First-principles data

GdO2(010) surface [C2/m], 3.9 Å thick
functional: GGA-PBEsol
electron affinity χ: 2.07 eV